Computed values

DFT (r2SCAN) gives Mn$_{3}$KCsS$_{4}$ in C2/m, #12 a maximum local magnetic moment of 4.10 μ_B, a spontaneous magnetization of 0.00 T and an E(lowest non-FM order) − E(FM) of -288 meV per magnetic atom.
DFT (r2SCAN) predicts that Rh$_{3}$Lu$_{3}$As$_{2}$ in P$\bar{6}$2m, #189 has a magnetization M of 0.00 μB per atom.
HSE06 with spin-orbit coupling gives BiAg$_{2}$YSe$_{4}$ in R$\bar{3}$m, #166 a HSE06 direct–fundamental gap difference including SOC of 0.38 eV and a SOC-induced band gap narrowing (HSE06) of 0.45 eV.
DFT (r2SCAN) predicts that GaZnIrNi in R3m, #160 has an E$_{f}$ of -0.35 eV/atom.
DFT (r2SCAN) gives CrZn$_{3}$S$_{4}$ in P$\bar{4}$3m, #215 (remark: the magnetic order is undecided) a magnetization M of 0.50 μB per atom.
r2SCAN+U predicts that Mn$_{2}$Ba$_{5}$O$_{9}$ in Imm2, #44 has a volume of 16.1 Å³/atom.
DFT (r2SCAN) predicts that LaYCu2Se4 in P3m1 has a shear modulus G of 28 GPa and an elastic modulus of 73 GPa.
r2SCAN+rVV10 predicts that TaO$_{2}$F in P2$_{1}$/c, #14 has an E$_{f}$ of -3.24 eV/atom.